DFT results

rhombohedral Mn3 O8 Pb2 (R-3m, rhombohedral), orbitals: Mn O Pb by r2SCAN+U+rVV10 -> share of Pb p at the bottom of a free layer's empty states 9 %